Calculated properties

Within r²SCAN+rVV10, gamma-nickel is found to have a ΔH$_{f}$ of 0.00 eV per atom.
AlB2-type tantalum diboride (space group P6/mmm, hexagonal) was studied in r²SCAN+rVV10, where its ΔH$_{f}$ equals -0.70 eV per atom. Experimentally, TaB2 (P6/mmm) has a formation enthalpy of -50 kcal/mol (298 K).
Within r2SCAN meta-GGA, rock-salt magnesia is found to have a ΔH$_{f}$ of -3.00 eV per atom. In experiments on it, the formation enthalpy is -601.7 kJ/mol (NaCl type, 298 K).
Within r2SCAN meta-GGA, Ru1 Si31 (space group I$\bar{4}$3m, cubic) is found to have a ΔH$_{f}$ of 0.03 eV per atom.